Computed values

Within rev-vdW-DF2, CCHCCHC on Ru(0001) is found to have a shortest bond from adsorbate C to surface Ru of 2.00 Å, a C-C bond length within the adsorbate of 1.47 Å and a C-H bond length within the adsorbate of 1.10 Å.